Simulation summary

[DD-r2SCAN] monoclinic HfO2 in P21/c, Sn on Hf's site next to Ta on Hf's site, net spin 0 μB at charge -1 and 1 μB at charge -2, in a metastable form at charge -1 (remark: such barriers missed their lab check, and real ones can be far lower): classical electron capture barrier at charge -1 from the configuration coordinate diagram = 0.03 eV, Marcus electron-capture barrier, q = -1 = 0.03 eV